Within r2SCAN with semicore states, an O atom (bonded to 2 Ga and 1 Zn at 1.80 to 2.00 Å) in amorphous InGaZnO4 (cooled at 3 K/ps) (defect-free, quenched sample 1) (remark: such values missed their lab check; a learned potential made the glass) is found to have an oxygen-17 quadrupolar coupling C_Q of 4.77 MHz.